First-principles data

At the r²SCAN+SOC level, Cd substituting for Ag in SrAgCuSi2 (I-4m2) (1 in 5) shows a near-Fermi-level density of states (DOS, window half-width ≈ 0.4 eV) of 0.290 states/eV per atom.